Task: estimate the r2SCAN on r2SCAN+rVV10 geometries result for an O atom (bonded to H and C) of intact adsorbed HCOOH on dehydrated amorphous SiO$_2$ surface exposing strained silicon atoms and bearing 1.4 free OH groups per square nanometer (coverage 0.69 per nm²) (remark: one small patch, and a learned potential made the glass; the surface is metastable, as it has a lower form; at best metastable, as a reacted form is lower).
Answer: atoms-in-molecules (AIM) charge on O in the ground state -1.17 e